DFT results

- tetragonal MgRhAs [P4/nmm, #129]: DFT (r2SCAN) spectral width of the indefinite-permittivity range 0.00 eV, average interband dielectric loss factor ε″ over the 800–2500 nm band 28
- orthorhombic La<sub>3</sub>AgZn<sub>3</sub> [Imm2, #44]: DFT (r2SCAN) spectral width of the indefinite-permittivity range 0.00 eV, average interband dielectric loss factor ε″ over the 800–2500 nm band 51